formula & symmetry & system & theory & remark & result \\
\hline
HfV2P & Cmcm & - & r2SCAN+D3(BJ)-ATM & - & N(E) within ~0.2 eV of E$_{F}$ 0.451 states/eV per atom \\
rhombohedral VWZr$_{2}$C$_{4}$ & #160 & - & HSE12s & - & N(E) within ~0.2 eV of E$_{F}$ 0.250 states/eV per atom \\
Ti2BN & Cmcm & (100) surface, 7.8 Å film & DFT-PBEsol & - & N(E) within ~0.2 eV of E$_{F}$ 0.540 states/eV per atom \\
(100) tetragonal plutonium oxybromide surface & #129 & film thickness 8.1 Å & DFT-PBEsol & doubtful & N(E) within ~0.2 eV of E$_{F}$ 1.931 states/eV per atom; near-E$_{F}$ spin polarization 100 % \\
(100) tetragonal RhFeSrAs$_{2}$ surface & #119 & film thickness 6.0 Å & DFT-HSE06 & - & N(E) within ~0.2 eV of E$_{F}$ 0.201 states/eV per atom; near-E$_{F}$ spin polarization 49.04 %; largest atomic spin magnetic moment 3.056 μB \\
Sc4Pt2Ag & R-3m & - & DFT-r2SCAN & - & N(E) within ~0.2 eV of E$_{F}$ 0.710 states/eV per atom \\
TiCo5 & Cmmm & - & WC & - & N(E) within ~0.2 eV of E$_{F}$ 0.990 states/eV per atom; near-E$_{F}$ spin polarization -46.67 %; largest atomic spin magnetic moment 1.409 μB \\
tetragonal ZnVHf$_{2}$ & #123 & - & DFT-HSE06 & - & N(E) within ~0.2 eV of E$_{F}$ 0.962 states/eV per atom; average v$_{F}$ 3.466 10⁵ m/s \\
(10$\bar{1}$0) hexagonal In$_{3}$Pt$_{2}$Ca$_{3}$ surface & #189 & film thickness 6.4 Å & optB88-vdW & doubtful & N(E) within ~0.2 eV of E$_{F}$ 0.767 states/eV per atom \\
(110) tetragonal Fe$_{8}$Si surface & #139 & film thickness 10.3 Å & DFT-HSE06 & - & N(E) within ~0.2 eV of E$_{F}$ 0.350 states/eV per atom; near-E$_{F}$ spin polarization -31.37 %; largest atomic spin magnetic moment 3.163 μB \\
tetragonal CuTiHf & #129 & - & DFT-r2SCAN & - & N(E) within ~0.2 eV of E$_{F}$ 0.499 states/eV per atom \\
LaAgPb & - & (11-20) film, about 7 Å thick & DFT-PBEsol & - & N(E) within ~0.2 eV of E$_{F}$ 0.815 states/eV per atom \\
(101) tetragonal Au$_{4}$Pt surface & #87 & film thickness 10.3 Å & DFT-HSE06 & - & N(E) within ~0.2 eV of E$_{F}$ 0.238 states/eV per atom \\
(110) tetragonal AlAgCoTi surface & #99 & film thickness 12.1 Å & SOGGA & - & N(E) within ~0.2 eV of E$_{F}$ 0.798 states/eV per atom \\
(101) tetragonal Bi$_{2}$CuY surface & #129 & film thickness 8.1 Å & DFT-HSE06 & - & N(E) within ~0.2 eV of E$_{F}$ 0.119 states/eV per atom \\
Pt$_{5}$Rh$_{4}$ & - & thin film exposing the (110) face, ~12 Å thick ({100} of the parent cubic lattice), outermost Pt replaced by Ni & DFT-HSE06 & - & N(E) within ~0.2 eV of E$_{F}$ 0.437 states/eV per atom; near-E$_{F}$ spin polarization -37.66 %; largest atomic spin magnetic moment 1.415 μB \\
(100) monoclinic In$_{2}$Ag$_{8}$Mg surface & #12 & film thickness 7.2 Å & DFT-r2SCAN & doubtful & N(E) within ~0.2 eV of E$_{F}$ 0.303 states/eV per atom \\
(100) tetragonal Au$_{5}$MgSr surface & #119 & film thickness 10.7 Å & DFT-PBEsol & - & N(E) within ~0.2 eV of E$_{F}$ 0.363 states/eV per atom \\
FeCo5Pd & R3m & (11-20) surface, 3.8 Å film & DFT-PBEsol & - & N(E) within ~0.2 eV of E$_{F}$ 1.314 states/eV per atom; near-E$_{F}$ spin polarization -72.98 %; largest atomic spin magnetic moment 2.918 μB \\
tetragonal ZnSr$_{2}$Ba & #123 & - & SOGGA & - & N(E) within ~0.2 eV of E$_{F}$ 1.147 states/eV per atom; average v$_{F}$ 2.995 10⁵ m/s \\
FeRhNi2 & I4/mmm & (100) surface, 3.6 Å film & DFT-r2SCAN & - & N(E) within ~0.2 eV of E$_{F}$ 1.034 states/eV per atom; near-E$_{F}$ spin polarization -64.91 %; largest atomic spin magnetic moment 3.330 μB \\
(110) orthorhombic Al$_{3}$Ir$_{2}$La surface & #63 & film thickness 18.5 Å & r2SCAN+D3(BJ)-ATM & - & N(E) within ~0.2 eV of E$_{F}$ 0.477 states/eV per atom \\
La4PdAg3 & P4/mmm & - & r2SCAN+rVV10 & - & N(E) within ~0.2 eV of E$_{F}$ 0.963 states/eV per atom \\
(10$\bar{1}$0) hexagonal TiPo surface & #194 & film thickness 9.7 Å & DFT-r2SCAN & - & N(E) within ~0.2 eV of E$_{F}$ 0.990 states/eV per atom \\